DFT results

[r2SCAN with semicore states] low-density a-InGaZnO4 (ρ = 4.75 g/cm³), Ga atom (bonded to 4 O at 1.83 to 1.90 Å) (the higher in coupling of 2 such), undefected host, quenched structure no. 3 (remark: such values missed their lab check; a learned potential made the glass; the sign means little, as η is near 1): nuclear quadrupole coupling constant C_Q of ⁷¹Ga = -19.6 MHz
[r2SCAN with spin–orbit coupling + Boltzmann transport with a constant mean free path] Zr2NiP2 [P63/mmc], r2SCAN structure (remark: not checked against measurements): transverse Lorentz-force magnetoresistance Δρ/ρ (mean over three axes, B × MFP = 100 T nm) = 3.2 %, transverse Lorentz-force magnetoresistance Δρ/ρ (mean over three axes, B × MFP = 1000 T nm) = 83 %, orbital LMR at B × MFP = 100 T nm (mean of three axes) = 0.88 %, orbital LMR at B × MFP = 1000 T nm (mean of three axes) = 12 %
[transition-state theory on optB88-vdW//r2SCAN+rVV10] bare Cu(111), reaction Ru(tmm)(CO)3 → Ru(tmm)(CO)2* + CO* (Ru(tmm)(CO)3 = tricarbonyl(trimethylenemethane)ruthenium) at a full inhibitor layer of trichloro(propyl)silane (bound by Si(nPr)Cl3 → SiC3H7Cl2* + Cl*; 2.0 per nm²), less one molecule per cell,, 1.48 nm² cell, gas at 10 Pa (remark: not checked against measurements; a higher saddle may lie on the way; the inhibitors move aside, over an unknown barrier; the product can fall back, so it assumes a further step that takes 1 s; with estimated vibrations): log10(r_net / s⁻¹) per site at 150 °C, competing reactions neglected = -1.2, log10(r_net / s⁻¹) per site at 250 °C, competing reactions neglected = -3.5, log10(r_net / s⁻¹) per site at 350 °C, competing reactions neglected = -5.0
[optB88-vdW//r2SCAN+rVV10] pristine Ru(0001), reaction SiMe3(NEt2) → SiMe3* + NEt2* (SiMe3(NEt2) = (diethylamino)trimethylsilane), 1.01 nm² periodic slab model (remark: not checked against measurements): final-state energy with products adsorbed, relative to reactants at infinite separation = -1.73 eV
[ωB97M-V/SMD//B3LYP-D4] scission of the Si–Si bond in the Si native oxide model cluster SiH(OSiH3)(SiH3)-SiH3 by aqueous HF2⁻, 3 additional explicit H₂O, etchant at 1 mol L⁻¹, associative reaction path (remark: this method missed its lab check): G(reactant complex) − G(separated reactants) at 25 °C = 35.0 kJ mol⁻¹, Gibbs free energy at 25 °C of adduct intermediate Int1 referenced to the infinitely separated reactants = 33.4 kJ mol⁻¹, ΔG(separated reactants → TS2) for Si–Si bond cleavage at 25 °C = 65.9 kJ mol⁻¹, Gibbs energy of the 2nd intermediate with respect to the infinitely separated reactants at 25 °C (bond ruptured, new group attached to the centre) = 60.7 kJ mol⁻¹, ΔG(TS3, 2 H transfers) vs. separated reactants at 25 °C = 68.0 kJ mol⁻¹, free energy of the product complex with respect to the isolated reactants at 25 °C = -104.3 kJ mol⁻¹
[r2SCAN+rVV10] InSb (indium antimonide), Mo replacing In (remark: the spin is unsure): no. of unpaired electrons for defect charge +1 = 2, Mo site-projected magnetic moment inside the PAW augmentation sphere, defect charge +1 = 1.88 μ_B
[r2SCAN] TaSi2 (tantalum disilicide) [P6_222, No. 180], Zn diffusing interstitially (remark: not checked against measurements): Em along [100] = 0.85 eV, 3D migration barrier = 1.54 eV, solution energy at the highest saddle point, relative to bulk Zn = 4.78 eV
[r2SCAN with semicore states] amorphous phase of In-Ga-Zn-O with 4:2:3 cation stoichiometry, In atom (bonded to 5 O at 2.04 to 2.17 Å), undefected host, quenched structure no. 6 (remark: such values missed their lab check, which had only other elements; a learned potential made the glass): ¹¹⁵In quadrupolar coupling constant C_Q = -133 MHz
[r2SCAN] β-silicon nitride [P6_3/m, No. 176], C replacing N, charge 0, C3h symmetry, atom: the defect's C, with 3 Si as neighbours: highest single-atom vibrational wavenumber with all other atoms frozen = 906 1/cm, ν̃_E (intermediate-stiffness axis, all other atoms fixed) = 906 1/cm, ν̃_E (softest axis, all other atoms fixed) = 435 1/cm
[HSE06] 3C-silicon carbide [F-43m, No. 216]: Si–C distance to the 4 nearest C neighbors = 1.88 Å, spring constant along the Si–C axis for each of the 4 nearest C atoms = 10.5 eV/Å²
[rev-vdW-DF2] surface reaction MoCl2_ads → MoCl_ads + Cl_ads on Mo(110) with 6.2 × 10¹⁴ cm⁻² of preadsorbed I, periodic surface cell of 1.12 square nanometres (remark: this method puts whole depositions too far uphill): reaction energy E_rxn, non-interacting separate adsorbates = -0.47 eV
[r2SCAN ΔSCF] monoclinic HfO2(010) sandwiched between TiN(001) electrodes with an excess of 3.7 O atoms/nm², Hf atom (bonded to 5 O at 1.97 to 2.29 Å and 1 F at 2.10 Å; bonded to the added F; 3.0 Å into the monoclinic HfO2(010) from the electrode's outer plane) at interstitial F (2.6 Å into the monoclinic HfO2(010) from the electrode's outer plane) in a stack (remark: atoms' shifts narrowly missed their lab check; one small model of the interface; includes a wider rearrangement of the stack; the frozen core made Hf's shifts 21% too large in test molecules): change in the same atom's Hf 4f binding energy on introducing the defect = -0.21 eV
[r2SCAN+rVV10] Pca2_1 HfO2:(La,Y) with 6.25% La and 6.25% Y on the cation sublattice and 3.12% charge-compensating V_O on the O sublattice, zero stress, one Hf28La2Y2O62 special quasirandom structure (SQS): average Bader charge per La atom = 2.14 e, average Bader charge per Hf atom = 2.72 e, average Bader charge per Y atom = 2.25 e, average Bader charge per O atom = -1.37 e
[r2SCAN (VASP)] Ge (germanium) [Fd-3m, No. 227], N replacing Ge at the coherent twin interface with (111) twin plane, charge state +1: Q_Bader(N), site nearest the fault plane = -1.3 e, distance from N on the site closest to the fault plane to its nearest Ge neighbor = 2.128 Å, off-center displacement of N at the site closest to the fault plane = 0.02 Å, Bader charge of N far from the fault = -1.3 e, distance from N to its nearest Ge neighbor in the bulk-like region far from the fault = 2.132 Å, off-center displacement of N far from the fault = 0.00 Å
[LAK on r2SCAN geometries] amorphous oxide of In and Ga in the atomic ratio 1:2, O atom (bonded to 1 In and 2 Ga at 1.85 to 2.28 Å), undefected host, quenched structure no. 1 (remark: such values missed their lab check; a learned potential made the glass): ¹⁷O quadrupole coupling constant (C_Q) = 4.15 MHz
[optB88-vdW//rev-vdW-DF2] the reaction BH3* + F* → BH2* + HF* on Ir(111) (remark: the same calculation in rev-vdW-DF2 missed its lab check): activation barrier from reactants adsorbed at infinite separation = 0.53 eV